Computed values

At the r2SCAN level, ZnW2O4 (Fd-3m) shows a net magnetic moment of 0.00 μB per atom.
According to r2SCAN+U+rVV10, Br4Cl2MnNb (#5) (remark: the magnetic order is undecided) has a largest atomic moment of 4.50 μB, a magnetisation of 0.21 T and a lead of parallel spins over the best other order of -2 meV per magnetic atom.
At the PBE level, cubic Mn3Sb (Pm-3m) shows a volume of 14.6 Å³ per atom.
According to DD-r2SCANH, LiBO2 (I-42d) has an excess of the least direct gap over the band gap by DD-r2SCANH of 0.07 eV.
According to r2SCAN+rVV10, BaBeGe2Te6 (#1) has a net magnetic moment of 0.00 μB per atom.
According to r2SCAN, WMo4N3 (P-6m2) has a shear modulus of 102 GPa and a Young's modulus of 279 GPa.
At the HSE06 level, Al2BF3O3 (#155) shows a net magnetic moment of 0.00 μB per atom.
According to PBE+U, Fe3Li2O5 (#1) has a formation energy of -1.79 eV per atom.
At the r2SCAN+U level, CaNiO6Se2 (#15) (remark: the magnetic order is undecided) shows a largest atomic moment of 1.71 μB, a magnetisation of 0.15 T and a lead of parallel spins over the best other order of -0.1 meV per magnetic atom.
According to HSE06, HgVO3 (P-1) has a calculated least direct gap of 3.08 eV.
According to HSE06, CaNaO3Sc (#5) has a calculated least direct gap of 5.79 eV.
At the r2SCAN level, B4HNiW4 (#71) shows a net magnetic moment of 0.00 μB per atom.